DFT results

We ran r2SCAN+rVV10 on Cs2AgAlAs2 (Ibam) and found that its Cs 5p PDOS per atom integrated over occupied states is 5.9, its cesium 5p band centre (filled states only, valence band top at zero) is -9.75 eV, its Ag 4d PDOS per atom integrated over occupied states is 9.9, its silver 4d band centre (filled states only, valence band top at zero) is -4.02 eV, its Al 3p PDOS per atom integrated over occupied states is 1.9 and its As 4s PDOS per atom integrated over occupied states is 1.6.
When NbAt$_{4}$ (C2/m, monoclinic) is calculated with r2SCAN+rVV10, the Nb 4d PDOS per atom integrated over occupied states is 4.1, the niobium 4d band centre (filled states only, valence band top at zero) is -2.59 eV, the At 6p PDOS per atom integrated over occupied states is 5.1 and the astatine 6p band centre (filled states only, valence band top at zero) is -2.56 eV.
We ran r2SCAN on LaPt2Ge2 (P4/nmm) and found that its La 5d PDOS per atom integrated over occupied states is 2.1, its barycentre of the filled part of the La 5d band referenced to the Fermi energy is -2.85 eV, its La 4f PDOS per atom integrated over occupied states is 0.2, its barycentre of the filled part of the La 4f band referenced to the Fermi energy is -2.23 eV, its Pt 5d PDOS per atom integrated over occupied states is 8.9 and its barycentre of the filled part of the Pt 5d band referenced to the Fermi energy is -3.89 eV.
When Au4SnBi2Sb (I4/mmm) is calculated with r2SCAN+rVV10, the Au 5d PDOS per atom integrated over occupied states is 9.6, the barycentre of the filled part of the Au 5d band referenced to the Fermi energy is -4.80 eV, the Sn 5s PDOS per atom integrated over occupied states is 1.8, the barycentre of the filled part of the Sn 5s band referenced to the Fermi energy is -7.03 eV, the Sn 5p PDOS per atom integrated over occupied states is 2.5 and the barycentre of the filled part of the Sn 5p band referenced to the Fermi energy is -3.45 eV.